DFT results

With r²SCAN+rVV10, we obtain for monoclinic niobium tungsten selenide NbWSe5 (space group #11) a shortest distance from W to its first shell of neighbours of 2.508 Å and a longest distance from W to its first shell of neighbours of 2.805 Å.